revPBE run on Sr3ZrHfSnO9 (Amm2) (remark: doubtful: it includes the strain energy of another functional's geometry) finished: formation energy referenced to the Cmmm phases of Sr3ZrSn2O9 and Sr3ZrHf2O9 = -5.006 meV atom⁻¹